crystal & symmetry & system & functional & remark & result \\
\hline
SnF4 bulk & I4/mmm & etch reaction SnF4(s) + 2 HBr(g) → SnF2Br2(g) + 2 HF(g) & r2SCAN+rVV10 & - & net reaction energy per atom removed 0.96 eV \\
amorphous In-Ga-Zn oxide (In:Ga:Zn = 2:3:1) & - & O atom (of a hydroxyl; neighbours Ga at 1.93 Å (which has 4 O), Ga at 2.17 Å (5 O); H at 0.971 Å; 0.97 Å from the defect) at interstitial H (charge +1; as a hydroxyl; nearest metals Ga at 2.4 Å, Ga at 2.7 Å, Ga at 2.7 Å, Ga at 3.4 Å and In at 3.5 Å), 1 eV broadening, energy scale calibrated to ZnO's measured peak & r2SCAN with half a core hole & not checked against measurements; a learned potential made the glass & O K-edge σ_abs at peak 1 of 3 1.69 Mb; oxygen K-edge photoabsorption cross section at peak 2 of 3 1.32 Mb; σ_peak (O K-edge XAS, peak 3 of 3) 0.46 Mb \\
wurtzite GaN & P63mc & As on N's site next to Fe on Ga's site, charge -1, spin 2, about C1 symmetry, nucleus: As with 3 Ga at 2.26 Å and 1 Fe at 2.31 Å, part of the defect, 2.31 Å from the atom with the most spin & PBEsol on HSE06 geometries & - & ⁷⁵As NQCC -20.7 MHz; site spin magnetisation (Voronoi-cell integration) 0.087 electrons \\
non-crystalline Al2O3 carrying 7.2 fluorine atoms per nm² of surface & - & surface Al atom (bonded to F and 4 O, and to N of the adsorbate; 1.7 Å below the adsorbate-free surface's top heavy atom) beside intact adsorbed SiMe2(NMe2)2, adsorbed at an areal density of 0.90/nm² & HSE06 ΔSCF on r2SCAN+rVV10 geometries & its lab check passed, but had no case like this; one small patch, and a learned potential made the glass; the surface is metastable, as it has a lower form; its calibration, in a metal, may not carry over & Al 2p3/2 binding energy (referenced to the vacuum level of the adsorbate-free surface, calibrated to one measured line) 81.78 eV \\
mono-H diamond(100)-(2×1), one H per dimer atom & - & etch step H2O2(g) → H2O (near the surface, with no covalent bond to it) + O (on a further C and a further H), with the surface's C-H parted (the first reaction of H2O2 near the C-C back bond of (*C)2(*CH)CH), cell area 1.01 nm² & ωB97M-V//r2SCAN+rVV10 with a CCSD(T) cluster correction & not checked against measurements & binding energy of the reactant on the surface before reaction (negative if bound) -0.22 eV; reaction energy from the separated reactants to the product -3.22 eV \\
titanium carbide & Fm-3m & niobium at an interstitial site & RPBE on r2SCAN geometries & not checked against measurements; it pushes an atom of Ti off its site & E_sol(Nb) vs. bulk Nb 7.65 eV \\
gaseous Rh(CH2CHCHCH2)(PH2) & - & - & ωB97X-D3(BJ) & - & net dipole moment 2.95 D \\
the reaction BH3* → BH2* + H* on Rh(211) precovered with 1.7 hfac per nm² & - & 1.78 nm² cell, hfac: hexafluoroacetylacetonate & rev-vdW-DF2 & this method missed its lab check on clean surfaces' barriers; the layer has a lower arrangement that the search missed; the search may have missed a lower arrangement of the layer; the clean surface's cell may differ in width & ΔΔE_TS (covered − clean, each vs. gas phase) 0.09 eV \\
an N vacancy near the interface of Si3N4 on the polar faces of GaN & - & 0.8 Å into the GaN from interface 2, the N face, (000-1), of GaN against Si3N4, at a site bonded to 3 Ga + 1 Si & DFT-HSE06 & one site in one model; this method missed its lab check & isotropic 69Ga hyperfine parameter at the most spin-polarized atom in charge state 0 665.8 MHz \\
gaseous BMe2(acac) & - & name: (acetylacetonato)dimethylborane & binary-encounter-Bethe (BEB) theory on Hartree-Fock orbitals with an ωB97M-V threshold & not checked against measurements & total electron impact ionisation cross-section at 70 eV 20.9 Å²; total electron impact ionisation cross-section at 100 eV 20.7 Å²; total electron impact ionisation cross-section at 200 eV 16.8 Å²; total electron impact ionisation cross-section at 500 eV 10.0 Å²; total electron impact ionisation cross-section at 1000 eV 6.12 Å² \\
niobium carbide & Fm-3m & gallium hopping between interstitial positions & RPBE on r2SCAN geometries & not checked against measurements; the ideal crystal is unstable in this method & barrier to long-range 3D migration 2.76 eV; solution energy at the highest saddle point, relative to bulk Ga 10.08 eV; energy of the true interstitial relative to the lowest-energy configuration, in which it occupies a host site 0.59 eV; direct interstitial hopping barrier (no intermediate substitutional configuration) 2.17 eV \\
single chlorine atom on a pristine suspended single-layer 1H-WSe2 membrane & - & - & r2SCAN+rVV10 & r2SCAN+rVV10 missed the one such barrier measured; bonds of the sheet break open; new bonds form within the sheet; the atom probably desorbs more easily than it passes & activation energy for crossing the sheet from the site where it lands 6.69 eV \\
amorphous SiOCN with 11% H (modelled as Si40O40N18C10H14) & - & reaction Si-C + H2S → Si-SH + H-C of one molecule with one Si-C bond, at one 2.03 Å bond picked for a low transition state, with the attacked Si bonded to 1 O, 1 N and 2 C, and the leaving C to 4 Si at angles of 99°, 115° and 116° to the bond & transition-state theory on r2SCAN+rVV10 & not checked against measurements; the glass is a bond-switching model; the highest of 2 saddles; no tunnelling or back reaction & log10 of the pre-exponential factor in s⁻¹ at 25 °C, including the zero-point contribution 12.9; log10 of the reaction rate constant k in s⁻¹ at 400 °C, starting from the molecular precursor state beside the bond -2.4; log10 of the reaction rate per bond in s⁻¹ at 400 °C, in equilibrium with the gas at 1 bar -5.3; log10 of the pre-exponential factor in s⁻¹ at 400 °C, including the zero-point contribution 12.2; log10 of the reaction rate constant k in s⁻¹ at 900 °C, starting from the molecular precursor state beside the bond 3.6; log10 of the reaction rate per bond in s⁻¹ at 900 °C, in equilibrium with the gas at 1 bar -0.6 \\
amorphous In-Ga-Zn-O (In:Ga:Zn = 1:1:2) & - & Zn atom (bonded to 4 O; 3.06 Å from the defect) at an O vacancy (charge +2; the missing O was bonded to 2 Ga and 1 Zn; nearest metals Zn at 2.6 Å, Ga at 2.9 Å, Ga at 3.0 Å, Zn at 3.1 Å and Zn at 3.2 Å) & DFT-r2SCAN & such values missed their lab check; a learned potential made the glass; includes a lasting rearrangement of the glass & ⁶⁷Zn quadrupole coupling C_Q (eQV_zz/h) -14.7 MHz; quadrupole asymmetry parameter η 0.42 \\
(10-14) surface of MgCl2 & - & reaction Mg(dmpe)* + 2 Cl* → Mg vacancy + MgCl2(dmpe)(g) (dmpe = 1,2-bis(dimethylphosphino)ethane) at a top Mg atom (originally bonded to 5 Cl), cell area 1.56 nm² & RPBE//r2SCAN+rVV10 & not checked against measurements & desorption energy of the etching product 1.21 eV \\
elementary step Si2H6* → SiH3SiH2* + H* on CoSi(100) (Co/Si termination, Si precoverage 13.7 nm⁻²) & - & A = 1.17 nm² & rev-vdW-DF2 & this method missed its lab check on clean surfaces' barriers & forward barrier E_a,fwd, referenced to the adsorbed reactant 0.49 eV; reverse activation energy relative to the separately adsorbed products 1.55 eV; transition-state energy referenced to the vapor-phase reactant 0.08 eV \\
cubic boron nitride & - & diffusion of boron-site zirconium via boron vacancies, path: the lowest for long-range travel, charge -2 & DFT-r2SCAN & not checked against measurements & activation barrier for hopping 5.15 eV; activation volume for migration (positive when the barrier increases with pressure) 1.4 Å^3; strain derivative of the migration barrier for biaxial strain in the (001) plane (tensile positive), minimum over orientations -162 meV/%; biaxial strain sensitivity of the activation energy for migration, (001) plane, tension positive, signed maximum over orientations 161 meV/%; min. dE_m/dε over orientations (uniaxial stress ∥ [110], tensile ε > 0) -229 meV/%; (∂E_m/∂ε)_max over orientations, uniaxial stress along [110], tension positive 206 meV/% \\
clean Mo(110) surface & - & band of the bend of CH bonded to two C and two Mo (mixed with the bend of CH bonded to two C and Mo; the 2nd highest in wavenumber of 5 such; 2 modes per cell) at the reacting site after the step C5H5* → C5H4* + H* (earlier: Cp is adsorbed alone), simulation cell of 1.1 nm² & DFT-PBEsol & such values missed their lab check in r2SCAN+rVV10; the product may have lower forms & harmonic vibrational frequency (intensity-weighted average) 1032 cm-1 \\
ZrSi2 & Cmcm & free-standing 1.32 nm diameter [100] nanowire, 30 atoms per repeat, as Zr10Si20 & PBEsol on rescaled r2SCAN geometries & this method missed its lab check on elements' work functions; partly reconstructed from the ideal cut & work function 4.25 eV \\
Si_P-doped InAlP2 (P-4m2) at 6.25% site fraction, 1.4×10²¹ Si/cm³ & - & ordered-alloy model without spin-orbit coupling, periodic arrangement of neutral dopant atoms, undoped bulk r2SCAN cell dimensions & LAK on r2SCAN geometries & the same calculation in HSE06 missed its lab check & Drude optical mass parallel to c for the rigid valence bands of the undoped host with the same number of holes 0.758 m_e; optical effective mass perpendicular to the c axis of the undoped host in the rigid-band approximation at the same hole concentration 0.720 m_e \\
Ru(cyclo[CH2CHCHCHCHCH]) adsorbed on Ru(0001) precovered with 3.9 CO per nm² & - & A = 1.02 nm² & optB88-vdW//rev-vdW-DF2 & the same calculation in rev-vdW-DF2 missed its lab check on clean surfaces; it binds differently on the clean surface & E_ads − E_ads(clean surface), positive if weaker -0.05 eV \\
α-quartz SiO2(10-10) with 7.6 vicinal silanols per nm² & - & C atom (in C5H16NSi, which has no bond to the surface; bonded to 3 H and Si; C-Si 1.86 Å) of reacted SiMe3(NMe2) (turned into C5H16NSi (with H from the slab, with no bond to the surface)), coverage 0.76 per nm² & HSE06 ΔSCF on r2SCAN+rVV10 geometries & its lab check passed, but had no case like this; other products may be lower & C 1s binding energy (referenced to the vacuum level of the adsorbate-free surface, calibrated to one measured line) 291.05 eV \\
rearranged amorphous Si3N4 with NH2 and NH groups & - & one impact of a neutral 5 eV O atom, 0° off-normal, 0 K slab, initial line of flight 1.12 Å from N (z = 4.2 Å) and 0.41 Å from Si (z = 5.2 Å), depth z positive into the slab from the outermost host atom & r2SCAN molecular dynamics & one trajectory, not a mean; a learned potential made the glass & instantaneous separation r between the projectile and its nearest neighbour at 48.8 fs 1.78 Å; instantaneous separation r between the projectile and its nearest neighbour at 56.3 fs 1.32 Å; instantaneous separation r between the projectile and its nearest neighbour at 63.2 fs 1.40 Å; instantaneous separation r between the projectile and its nearest neighbour at 67.4 fs 1.51 Å; instantaneous separation r between the projectile and its nearest neighbour at 121.4 fs 1.79 Å; instantaneous separation r between the projectile and its nearest neighbour at 193.4 fs 1.48 Å \\
amorphous Ga-Zn oxide (Ga:Zn = 5:1) & - & O atom (bonded to 3 Ga; 3.04 Å from the defect) at interstitial H (charge -1; as a hydroxyl; nearest metals Zn at 2.5 Å, Ga at 2.5 Å, Ga at 2.5 Å, Ga at 2.6 Å and Ga at 2.8 Å) & DFT-r2SCAN & not checked against measurements; a learned potential made the glass; metals trap two of the electrons; includes a lasting rearrangement of the glass; without the cell's charged background, about 0.2 eV higher per unit of positive charge; with the core hole its sign may differ & initial-state chemical shift of the O 1s binding energy from its mean in the defect-free film -0.40 eV; defect-induced initial-state shift in the O 1s binding energy of the same atom -0.09 eV \\
HfN & Fm-3m & dissolved La, rich limits set by the pure elements or spontaneous vacancies, ignoring other compounds & RPBE on r2SCAN geometries & the same calculation in r2SCAN missed its lab check & activation energy for Hf-vacancy-mediated diffusion at equilibrium under Hf-rich conditions, referenced to the most stable site 4.89 eV; equilibrium E_a for Hf-vacancy-assisted diffusion from the ground-state site, N-rich 4.12 eV \\
F-terminated m-HfO2(-111) (18.3 F nm⁻²) & - & O atom (bonded to C, and to Hf of the surface) of intact adsorbed EtCOOH, adsorbed at an areal density of 0.76/nm² & PBEsol ΔSCF on r2SCAN+rVV10 geometries & not checked against measurements; the surface is metastable, as it has a lower form; a bond of the surface opens & ΔE_B(O 1s) relative to gaseous CH3CH2COOH, O bonded to C 1.04 eV \\
a Ga vacancy near the interface of SiO2 on GaN(1-100) & - & 4.3 Å into the GaN from interface 2, at a site bonded to 4 N & DFT-HSE06 & one site in one model; the defect moves or rebonds away from this site; not converged with the cell's size; this method missed its lab check; includes rebonding & ΔQ (+3/0) 14.7 amu^½ Å \\
a bilayer of α-In2Se3-type Ga2Te3 (fourfold side down) on α-In2Se3-type Ga2Te3 (fourfold side up) in AcBbA CbBaC stacking & - & sites lettered from the bottom, anions in capitals & DFT (LDA) & not checked against measurements; rough, as the gap is nearly or fully closed; a layer's own planes slip at some shifts, so it may keep its form only by symmetry & E_VBM − E_vac (top side) -5.227 eV; CBM energy referenced to the top-surface vacuum level -5.261 eV \\
gas-phase TaH2I3 + AlH3 ligand-exchange product complex before dissociation into TaH3I2 and AlH2I & - & singlet state & r2SCAN-D4//ωB97X-D3(BJ) & not checked against measurements & relative enthalpy ΔH at 298 K (isolated reactants taken as zero) -165.5 kJ/mol \\
a bilayer of HfSSe (Se-Hf-S from the bottom) on ZrS2 in AbC CbA stacking & - & sites lettered from the bottom, anions in capitals, strained to a common lattice & DFT (LDA) & not checked against measurements & relative stacking energy (AbC AcB set to zero) 57.35 meV per unit cell; van der Waals gap (distance between facing atomic planes) 3.409 Å; Δφ (electrostatic potential in vacuum, above minus below) 174.7 mV \\
t-phase HfO2 (space group P42/nmc) with 3.12 cation% Sr and 3.12 cation% W & - & zero pressure, one Hf30SrWO64 SQS & r2SCAN+rVV10 & the tetragonal cell is distorted, and is tetragonal only on average & average Z*_Born(Sr) 2.58 e; average Z*_Born(Hf) 5.26 e; average Z*_Born(W) 6.39 e; average Z*_Born(O) -2.61 e \\
tetragonal barium titanate & - & bismuth replacing barium & DFT-HSE06 & the perfect host is probably unstable at 0 K & shortest Bi–O bond length, q = +1 2.23 Å; Bi off-site displacement, q = +1 0.61 Å \\